Relaxed structures from a DFT study of interstitial F at the prismatic ⟨a⟩ edge dislocation in Zr (P63/mmc)

They can include metastable forms and reference structures, such as a clean host or a free molecule. Learned potentials proposed many of the starting structures, and made any amorphous part.

The defect in the dipole's cell (FZr648), relaxed in PBEsol with the first 422 atoms held:
649
Lattice="42.8226 0 0 1.4974 33.2304 0 0 0 10.2462" pbc="T T T"
Zr 22.397 1.718 0.001
Zr 38.797 1.658 0.001
Zr 19.105 1.843 0.001
Zr 42.098 1.768 0.001
Zr 2.595 1.905 0.001
Zr 5.899 1.98 0.001
Zr 9.207 1.999 0
Zr 12.515 1.992 0
Zr 15.815 1.95 0.001
Zr 27.325 4.314 0.002
Zr 30.59 4.271 0.002
Zr 33.858 4.281 0.002
Zr 37.131 4.336 0.002
Zr 24.057 4.397 0.002
Zr 40.414 4.427 0.001
Zr 20.778 4.509 0.001
Zr 0.894 4.551 0.001
Zr 17.471 4.646 0.001
Zr 4.231 4.682 0.001
Zr 7.544 4.727 0
Zr 10.853 4.735 0
Zr 14.162 4.714 0.001
Zr 28.981 7.032 0.002
Zr 32.212 7.011 0.002
Zr 35.45 7.041 0.002
Zr 25.745 7.098 0.002
Zr 38.702 7.116 0.001
Zr 22.488 7.199 0.002
Zr 41.988 7.227 0.001
Zr 19.185 7.325 0.002
Zr 2.51 7.369 0
Zr 5.886 7.537 -0.001
Zr 15.815 7.493 0.002
Zr 9.193 7.571 0
Zr 12.492 7.559 0
Zr 27.467 9.833 0.002
Zr 30.615 9.784 0.002
Zr 33.768 9.786 0.002
Zr 36.917 9.84 0.002
Zr 24.33 9.92 0.002
Zr 40.05 9.937 0.001
Zr 21.213 10.041 0.002
Zr 43.151 10.082 0
Zr 18.153 10.219 0.001
Zr 3.355 10.304 0
Zr 6.324 10.525 0
Zr 15.158 10.459 0
Zr 9.267 10.57 -0.001
Zr 12.204 10.558 0.001
Zr 25.98 12.685 0.002
Zr 38.373 12.695 0.002
Zr 22.896 12.801 0.002
Zr 41.447 12.831 0.001
Zr 1.659 13.036 0
Zr 19.847 12.976 0.001
Zr 4.687 13.236 0
Zr 16.818 13.181 0.001
Zr 7.727 13.33 0
Zr 10.751 13.344 0
Zr 13.777 13.309 0.001
Zr 21.46 15.733 0.001
Zr 42.86 15.772 0.001
Zr 18.414 15.911 0.001
Zr 3.085 15.954 0
Zr 15.351 16.044 0
Zr 6.154 16.076 0
Zr 9.221 16.135 0
Zr 12.281 16.124 0
Zr 1.485 18.677 0.001
Zr 19.999 18.65 0.001
Zr 4.565 18.797 0
Zr 16.923 18.771 0
Zr 7.654 18.88 0
Zr 10.747 18.906 0
Zr 13.839 18.861 0
Zr 2.952 21.513 0.001
Zr 18.519 21.497 0
Zr 6.061 21.604 0
Zr 12.302 21.647 0
Zr 15.416 21.59 0
Zr 9.18 21.653 0
Zr 4.434 24.31 0.001
Zr 17.028 24.303 0
Zr 7.579 24.374 0
Zr 10.735 24.395 0
Zr 13.888 24.37 0
Zr 2.624 26.989 0.001
Zr 18.805 26.991 0
Zr 5.873 27.066 0.001
Zr 9.109 27.109 0
Zr 12.341 27.111 0
Zr 15.57 27.069 0
Zr 20.538 29.638 0
Zr 43.692 29.613 0.001
Zr 4.163 29.723 0.001
Zr 17.263 29.738 0
Zr 7.441 29.791 0
Zr 10.717 29.817 0
Zr 13.992 29.8 0
Zr 41.984 32.232 0.001
Zr 22.217 32.285 0.001
Zr 2.478 32.367 0.001
Zr 18.929 32.405 0.001
Zr 5.774 32.464 0.001
Zr 9.064 32.509 0
Zr 12.359 32.514 0
Zr 15.648 32.483 0.001
Zr 20.722 0.927 2.562
Zr 40.465 0.885 2.563
Zr 0.959 1.019 2.562
Zr 17.437 1.04 2.562
Zr 4.252 1.104 2.562
Zr 7.548 1.144 2.562
Zr 10.858 1.146 2.562
Zr 14.158 1.115 2.562
Zr 35.497 3.45 2.563
Zr 25.674 3.481 2.563
Zr 38.778 3.525 2.563
Zr 22.4 3.577 2.563
Zr 42.074 3.641 2.563
Zr 19.111 3.702 2.562
Zr 2.565 3.772 2.562
Zr 5.868 3.815 2.562
Zr 9.192 3.811 2.562
Zr 12.52 3.81 2.562
Zr 15.829 3.793 2.562
Zr 30.59 6.118 2.563
Zr 33.822 6.127 2.563
Zr 24.126 6.227 2.563
Zr 27.36 6.154 2.563
Zr 37.06 6.177 2.563
Zr 20.871 6.325 2.563
Zr 40.314 6.259 2.563
Zr 0.78 6.364 2.562
Zr 4.149 6.444 2.561
Zr 7.514 6.436 2.561
Zr 10.855 6.436 2.562
Zr 14.204 6.439 2.563
Zr 17.565 6.43 2.563
Zr 32.183 8.837 2.564
Zr 25.886 8.916 2.563
Zr 29.029 8.854 2.564
Zr 35.339 8.866 2.564
Zr 38.481 8.937 2.563
Zr 22.765 9.011 2.563
Zr 41.598 9.038 2.562
Zr 19.672 9.122 2.563
Zr 1.852 9.156 2.561
Zr 7.788 9.242 2.561
Zr 10.742 9.245 2.56
Zr 13.693 9.245 2.559
Zr 4.849 9.253 2.56
Zr 16.643 9.253 2.563
Zr 27.494 11.63 2.563
Zr 36.851 11.641 2.563
Zr 24.39 11.719 2.563
Zr 39.957 11.738 2.563
Zr 21.299 11.835 2.563
Zr 43.042 11.869 2.562
Zr 3.256 12.031 2.561
Zr 18.245 11.991 2.562
Zr 6.252 12.135 2.561
Zr 9.245 12.12 2.561
Zr 12.247 12.128 2.562
Zr 15.234 12.129 2.562
Zr 22.905 14.56 2.562
Zr 41.419 14.58 2.563
Zr 19.847 14.716 2.562
Zr 1.649 14.751 2.562
Zr 4.686 14.91 2.562
Zr 16.806 14.877 2.562
Zr 7.721 14.977 2.562
Zr 10.741 14.984 2.562
Zr 13.764 14.97 2.562
Zr 18.396 17.64 2.562
Zr 3.083 17.668 2.562
Zr 6.146 17.778 2.561
Zr 9.209 17.829 2.561
Zr 12.265 17.821 2.561
Zr 15.333 17.754 2.562
Zr 1.455 20.429 2.563
Zr 20.008 20.408 2.561
Zr 16.929 20.532 2.562
Zr 4.534 20.555 2.562
Zr 7.631 20.631 2.562
Zr 13.832 20.615 2.561
Zr 10.731 20.654 2.562
Zr 2.863 23.314 2.562
Zr 18.584 23.295 2.561
Zr 6 23.404 2.562
Zr 12.303 23.443 2.561
Zr 15.45 23.387 2.561
Zr 9.15 23.45 2.561
Zr 4.234 26.131 2.562
Zr 17.187 26.119 2.561
Zr 7.483 26.199 2.562
Zr 10.718 26.221 2.562
Zr 13.95 26.192 2.561
Zr 2.528 28.824 2.562
Zr 18.88 28.819 2.561
Zr 5.808 28.908 2.562
Zr 15.611 28.906 2.561
Zr 9.079 28.956 2.562
Zr 12.346 28.957 2.561
Zr 20.542 31.496 2.562
Zr 43.67 31.486 2.562
Zr 4.143 31.59 2.562
Zr 17.265 31.596 2.562
Zr 7.425 31.656 2.562
Zr 10.708 31.683 2.562
Zr 13.991 31.662 2.562
Zr 22.397 1.718 5.124
Zr 38.797 1.658 5.125
Zr 19.105 1.843 5.124
Zr 42.098 1.768 5.124
Zr 2.595 1.905 5.124
Zr 5.899 1.98 5.124
Zr 9.207 1.999 5.123
Zr 12.515 1.992 5.123
Zr 15.815 1.95 5.124
Zr 27.325 4.314 5.125
Zr 30.59 4.271 5.125
Zr 33.857 4.28 5.125
Zr 37.131 4.336 5.125
Zr 24.057 4.397 5.125
Zr 40.414 4.427 5.124
Zr 20.778 4.509 5.124
Zr 0.894 4.551 5.124
Zr 17.471 4.646 5.124
Zr 4.231 4.682 5.124
Zr 7.544 4.728 5.123
Zr 10.853 4.735 5.123
Zr 14.162 4.714 5.124
Zr 28.981 7.032 5.125
Zr 32.212 7.011 5.125
Zr 35.45 7.041 5.125
Zr 25.745 7.098 5.125
Zr 38.702 7.116 5.125
Zr 22.489 7.199 5.125
Zr 41.988 7.227 5.124
Zr 19.185 7.325 5.125
Zr 2.51 7.369 5.123
Zr 5.886 7.537 5.122
Zr 15.815 7.493 5.125
Zr 9.193 7.571 5.123
Zr 12.492 7.559 5.123
Zr 27.467 9.833 5.125
Zr 30.615 9.784 5.125
Zr 33.768 9.786 5.125
Zr 36.917 9.84 5.125
Zr 24.33 9.92 5.125
Zr 40.05 9.937 5.124
Zr 21.213 10.041 5.125
Zr 43.151 10.082 5.123
Zr 18.153 10.219 5.124
Zr 3.355 10.304 5.123
Zr 6.324 10.525 5.123
Zr 15.158 10.459 5.123
Zr 9.267 10.57 5.123
Zr 12.204 10.558 5.124
Zr 25.98 12.685 5.125
Zr 38.373 12.694 5.125
Zr 22.896 12.801 5.125
Zr 41.447 12.831 5.124
Zr 1.659 13.036 5.123
Zr 19.847 12.975 5.125
Zr 4.687 13.236 5.123
Zr 16.818 13.181 5.124
Zr 7.727 13.33 5.123
Zr 10.75 13.344 5.123
Zr 13.776 13.309 5.124
Zr 21.46 15.733 5.124
Zr 42.86 15.772 5.124
Zr 18.414 15.911 5.124
Zr 3.085 15.954 5.123
Zr 15.351 16.044 5.124
Zr 6.154 16.076 5.123
Zr 9.221 16.135 5.123
Zr 12.281 16.124 5.123
Zr 1.485 18.677 5.124
Zr 19.999 18.65 5.124
Zr 4.565 18.797 5.123
Zr 16.923 18.771 5.124
Zr 7.654 18.88 5.123
Zr 10.747 18.906 5.123
Zr 13.839 18.861 5.123
Zr 2.952 21.513 5.124
Zr 18.519 21.497 5.123
Zr 6.061 21.604 5.123
Zr 12.302 21.647 5.123
Zr 15.416 21.59 5.123
Zr 9.18 21.653 5.123
Zr 4.434 24.31 5.124
Zr 17.028 24.303 5.123
Zr 7.579 24.374 5.123
Zr 10.735 24.395 5.123
Zr 13.888 24.37 5.123
Zr 2.624 26.989 5.124
Zr 18.805 26.991 5.123
Zr 5.873 27.066 5.124
Zr 9.109 27.109 5.123
Zr 12.341 27.111 5.123
Zr 15.57 27.069 5.123
Zr 20.538 29.638 5.123
Zr 43.693 29.613 5.124
Zr 4.163 29.723 5.124
Zr 17.263 29.738 5.123
Zr 7.441 29.791 5.123
Zr 10.717 29.817 5.123
Zr 13.992 29.8 5.123
Zr 41.984 32.232 5.124
Zr 22.217 32.285 5.124
Zr 2.478 32.367 5.124
Zr 18.929 32.405 5.124
Zr 5.774 32.464 5.124
Zr 9.064 32.509 5.124
Zr 12.359 32.514 5.123
Zr 15.648 32.483 5.124
Zr 20.722 0.927 7.685
Zr 40.465 0.885 7.686
Zr 0.959 1.019 7.685
Zr 17.437 1.04 7.685
Zr 4.252 1.104 7.685
Zr 7.547 1.144 7.685
Zr 10.857 1.146 7.685
Zr 14.158 1.115 7.685
Zr 35.497 3.45 7.686
Zr 25.674 3.481 7.686
Zr 38.778 3.526 7.686
Zr 22.4 3.577 7.686
Zr 42.074 3.641 7.686
Zr 19.111 3.702 7.685
Zr 2.565 3.772 7.686
Zr 5.868 3.815 7.685
Zr 9.192 3.811 7.685
Zr 12.52 3.81 7.685
Zr 15.829 3.793 7.685
Zr 30.59 6.118 7.686
Zr 33.822 6.127 7.686
Zr 24.126 6.227 7.686
Zr 27.36 6.154 7.686
Zr 37.06 6.177 7.686
Zr 20.871 6.325 7.686
Zr 40.314 6.259 7.686
Zr 0.78 6.364 7.685
Zr 4.149 6.444 7.684
Zr 7.513 6.436 7.684
Zr 10.855 6.436 7.685
Zr 14.203 6.439 7.686
Zr 17.565 6.43 7.686
Zr 32.183 8.837 7.687
Zr 25.886 8.916 7.686
Zr 29.029 8.854 7.687
Zr 35.339 8.866 7.687
Zr 38.481 8.937 7.686
Zr 22.765 9.011 7.686
Zr 41.598 9.038 7.685
Zr 19.672 9.122 7.686
Zr 1.852 9.156 7.684
Zr 7.788 9.242 7.684
Zr 10.742 9.245 7.683
Zr 13.693 9.245 7.682
Zr 4.849 9.253 7.683
Zr 16.643 9.253 7.686
Zr 27.495 11.63 7.686
Zr 36.851 11.641 7.686
Zr 24.39 11.719 7.686
Zr 39.957 11.738 7.686
Zr 21.299 11.835 7.686
Zr 43.042 11.869 7.685
Zr 3.256 12.031 7.684
Zr 18.245 11.991 7.685
Zr 6.252 12.135 7.684
Zr 9.245 12.12 7.684
Zr 12.247 12.129 7.685
Zr 15.234 12.129 7.685
Zr 22.905 14.56 7.686
Zr 41.419 14.58 7.686
Zr 19.847 14.716 7.685
Zr 1.649 14.751 7.685
Zr 4.686 14.91 7.685
Zr 16.806 14.877 7.685
Zr 7.721 14.977 7.685
Zr 10.741 14.984 7.685
Zr 13.764 14.969 7.685
Zr 18.396 17.64 7.685
Zr 3.083 17.668 7.685
Zr 6.146 17.778 7.684
Zr 9.209 17.829 7.684
Zr 12.265 17.821 7.684
Zr 15.333 17.754 7.685
Zr 1.455 20.429 7.686
Zr 20.008 20.408 7.684
Zr 16.929 20.532 7.684
Zr 4.534 20.555 7.685
Zr 7.631 20.631 7.685
Zr 13.832 20.615 7.684
Zr 10.731 20.654 7.685
Zr 2.863 23.314 7.685
Zr 18.584 23.295 7.684
Zr 6 23.404 7.685
Zr 12.303 23.443 7.684
Zr 15.45 23.387 7.684
Zr 9.15 23.45 7.684
Zr 4.234 26.131 7.685
Zr 17.187 26.119 7.684
Zr 7.483 26.199 7.685
Zr 10.719 26.221 7.684
Zr 13.95 26.192 7.684
Zr 2.528 28.824 7.685
Zr 18.88 28.819 7.685
Zr 5.808 28.908 7.685
Zr 15.611 28.906 7.684
Zr 9.079 28.956 7.684
Zr 12.346 28.957 7.685
Zr 20.542 31.496 7.685
Zr 43.67 31.486 7.686
Zr 4.143 31.59 7.685
Zr 17.265 31.596 7.685
Zr 7.425 31.656 7.685
Zr 10.708 31.683 7.685
Zr 13.991 31.662 7.685
Zr 32.233 1.548 0.004
Zr 25.671 1.623 0.003
Zr 28.946 1.562 0.004
Zr 35.515 1.584 0.003
Zr 24.507 15.572 0
Zr 39.818 15.59 0.001
Zr 23.056 18.495 0.003
Zr 41.248 18.515 0.003
Zr 27.674 21.09 0.016
Zr 36.62 21.098 0.012
Zr 24.66 21.223 0.005
Zr 39.631 21.231 0.006
Zr 26.261 23.963 0
Zr 38.021 23.972 0.001
Zr 23.236 24.095 0.003
Zr 41.04 24.101 0.004
Zr 1.31 24.214 0.001
Zr 20.147 24.206 0
Zr 32.095 26.777 0.027
Zr 22.062 26.892 0
Zr 42.17 26.887 0.001
Zr 30.423 29.418 0.021
Zr 33.759 29.416 0.02
Zr 23.825 29.512 -0.001
Zr 28.779 32.107 0.013
Zr 32.086 32.08 0.004
Zr 35.4 32.088 0.013
Zr 38.695 32.144 0
Zr 25.496 32.181 0.001
Zr 29.212 23.996 0.062
Zr 35.073 24.002 0.058
Zr 32.144 19.856 2.535
Zr 30.616 22.517 2.523
Zr 33.666 22.528 2.529
Zr 37.082 25.744 2.548
Zr 27.29 0.746 2.567
Zr 30.581 0.721 2.565
Zr 33.879 0.732 2.567
Zr 24.006 0.816 2.563
Zr 37.171 0.786 2.563
Zr 28.945 3.429 2.564
Zr 32.22 3.418 2.564
Zr 30.609 11.574 2.561
Zr 33.734 11.578 2.561
Zr 29.065 14.349 2.559
Zr 32.16 14.312 2.557
Zr 25.978 14.437 2.562
Zr 35.257 14.352 2.56
Zr 38.345 14.447 2.563
Zr 27.547 17.149 2.559
Zr 30.617 17.077 2.554
Zr 33.684 17.077 2.554
Zr 36.754 17.153 2.559
Zr 24.485 17.291 2.562
Zr 39.818 17.301 2.562
Zr 21.44 17.473 2.562
Zr 42.862 17.496 2.562
Zr 29.111 19.841 2.555
Zr 35.176 19.846 2.556
Zr 26.067 20.014 2.559
Zr 38.221 20.014 2.559
Zr 23.049 20.234 2.561
Zr 41.239 20.243 2.563
Zr 27.724 22.742 2.568
Zr 36.562 22.728 2.562
Zr 24.747 22.988 2.566
Zr 39.531 22.981 2.567
Zr 21.695 23.169 2.56
Zr 42.575 23.182 2.562
Zr 27.122 25.744 2.55
Zr 30.37 25.729 2.559
Zr 33.844 25.741 2.55
Zr 23.753 25.894 2.56
Zr 40.458 25.9 2.561
Zr 20.448 26.016 2.561
Zr 43.783 26.028 2.563
Zr 28.765 28.543 2.563
Zr 32.091 28.491 2.59
Zr 35.423 28.548 2.56
Zr 25.462 28.576 2.562
Zr 38.732 28.573 2.561
Zr 22.159 28.707 2.562
Zr 42.056 28.709 2.562
Zr 30.434 31.246 2.572
Zr 33.731 31.245 2.571
Zr 27.114 31.281 2.565
Zr 37.061 31.272 2.564
Zr 23.832 31.373 2.563
Zr 40.354 31.35 2.562
F 32.13 24.148 2.825
Zr 25.67 1.624 5.125
Zr 28.946 1.565 5.128
Zr 32.232 1.551 5.128
Zr 35.515 1.585 5.125
Zr 29.077 12.603 5.123
Zr 32.178 12.57 5.121
Zr 35.278 12.605 5.123
Zr 30.638 15.395 5.12
Zr 33.693 15.396 5.12
Zr 27.57 15.457 5.122
Zr 36.757 15.462 5.123
Zr 24.507 15.571 5.125
Zr 39.817 15.59 5.125
Zr 29.136 18.242 5.131
Zr 32.155 18.239 5.108
Zr 35.171 18.249 5.131
Zr 26.095 18.336 5.123
Zr 38.21 18.344 5.123
Zr 23.054 18.493 5.122
Zr 41.25 18.513 5.122
Zr 27.667 21.079 5.107
Zr 30.641 21.109 5.113
Zr 33.646 21.121 5.116
Zr 36.626 21.089 5.104
Zr 24.657 21.217 5.127
Zr 39.633 21.226 5.128
Zr 21.606 21.378 5.124
Zr 42.684 21.391 5.125
Zr 26.255 23.955 5.121
Zr 32.139 24.04 5.078
Zr 38.025 23.967 5.122
Zr 23.234 24.093 5.122
Zr 41.042 24.098 5.123
Zr 1.31 24.213 5.124
Zr 20.147 24.205 5.123
Zr 25.38 26.788 5.122
Zr 28.751 26.806 5.112
Zr 35.44 26.807 5.108
Zr 38.819 26.786 5.123
Zr 22.064 26.893 5.123
Zr 42.169 26.887 5.124
Zr 27.105 29.437 5.127
Zr 30.43 29.44 5.142
Zr 33.749 29.437 5.139
Zr 37.088 29.424 5.125
Zr 23.826 29.511 5.126
Zr 40.383 29.479 5.126
Zr 28.777 32.113 5.128
Zr 32.085 32.096 5.135
Zr 35.4 32.093 5.127
Zr 38.695 32.144 5.125
Zr 25.496 32.181 5.125
Zr 29.177 24.004 5.213
Zr 35.104 24.007 5.203
Zr 32.093 26.849 5.211
Zr 27.286 0.745 7.691
Zr 30.582 0.728 7.692
Zr 33.882 0.731 7.69
Zr 24.007 0.815 7.686
Zr 37.169 0.785 7.686
Zr 28.943 3.429 7.688
Zr 32.222 3.419 7.688
Zr 30.61 11.576 7.684
Zr 33.733 11.58 7.684
Zr 32.16 14.314 7.68
Zr 25.98 14.441 7.685
Zr 29.067 14.354 7.683
Zr 35.255 14.357 7.683
Zr 38.344 14.45 7.685
Zr 30.623 17.089 7.676
Zr 33.68 17.09 7.675
Zr 27.547 17.163 7.68
Zr 36.754 17.167 7.68
Zr 24.485 17.298 7.685
Zr 39.818 17.308 7.685
Zr 21.441 17.474 7.686
Zr 42.86 17.497 7.686
Zr 29.113 19.899 7.677
Zr 32.145 19.857 7.659
Zr 35.174 19.9 7.677
Zr 26.083 20.024 7.686
Zr 38.206 20.025 7.685
Zr 23.056 20.229 7.686
Zr 41.232 20.239 7.687
Zr 27.726 22.727 7.688
Zr 30.672 22.67 7.656
Zr 33.619 22.668 7.665
Zr 36.56 22.716 7.682
Zr 24.747 22.99 7.69
Zr 39.53 22.985 7.691
Zr 21.697 23.172 7.684
Zr 42.573 23.185 7.686
Zr 27.135 25.709 7.67
Zr 30.45 25.688 7.696
Zr 33.754 25.687 7.689
Zr 37.068 25.706 7.671
Zr 23.754 25.892 7.68
Zr 40.458 25.899 7.68
Zr 20.446 26.016 7.684
Zr 43.785 26.029 7.685
Zr 28.78 28.526 7.683
Zr 32.091 28.543 7.727
Zr 35.403 28.527 7.679
Zr 25.474 28.568 7.684
Zr 38.717 28.563 7.683
Zr 22.159 28.706 7.685
Zr 42.056 28.708 7.686
Zr 27.12 31.279 7.689
Zr 30.418 31.255 7.699
Zr 33.746 31.252 7.697
Zr 37.052 31.268 7.688
Zr 40.35 31.349 7.685
Zr 23.835 31.371 7.685
Zr 32.14 23.975 10.001
Zr 29.077 12.601 10.245
Zr 32.178 12.568 10.244
Zr 35.278 12.604 10.245
Zr 30.638 15.391 10.24
Zr 33.693 15.392 10.24
Zr 27.569 15.456 10.243
Zr 36.759 15.462 10.243
Zr 29.132 18.235 10.23
Zr 32.155 18.227 10.229
Zr 35.176 18.241 10.23
Zr 26.096 18.335 10.244
Zr 38.209 18.343 10.243
Zr 30.642 21.076 10.216
Zr 33.649 21.084 10.224
Zr 21.607 21.378 10.243
Zr 42.684 21.392 10.245
Zr 25.369 26.788 10.24
Zr 28.729 26.801 10.241
Zr 35.462 26.807 10.235
Zr 38.831 26.786 10.24
Zr 27.103 29.435 10.245
Zr 37.092 29.422 10.242
Zr 40.383 29.48 10.244
